First-principles data

Ag₇AuCuSn₂ [Cm] by HSEsol => calculated VBM–CBM gap 0.00 eV